Simulation summary

Calculations on interstitial O near the interface of SiO2 on the polar faces of 4H-SiC (4.6 Å into the 4H-SiC from interface 1, the Si face, (0001), of 4H-SiC against SiO2, bonded to 1 C + 1 Si at charge 0, bonded to 3 Si at charge -2) with TASK (remark: one site in one model; a charge may be bound only by the small cell; the same calculation in HSE06 missed its lab check) yield a spacing of the (q/q−1) and (q+1/q) charge transition levels, U_eff = ε(q/q−1) − ε(q+1/q), at q = -1 of -1.36 eV.